| compound | system | theory | remark | integrated s spin density within the atom's PAW sphere [electrons] | on-site p spin magnetisation within the PAW radius [electrons] |
|---|---|---|---|---|---|
| amorphous InGaZnO4 of low density (4.75 g/cm³) | O atom (neighbours Zn at 1.95 Å (which has 4 O), In at 2.09 Å (5 O), In at 2.09 Å (3 O); 3.78 Å from the defect) at an O vacancy holding one H (charge 0; as H on metal; the missing O was bonded to 2 In and 1 Ga; nearest metals Ga at 1.7 Å, In at 1.9 Å, Ga at 3.3 Å, In at 3.4 Å and Zn at 3.7 Å) | r2SCAN | a learned potential made the glass; this form is never the stable one in HSE06 | 0.009 | 0.053 |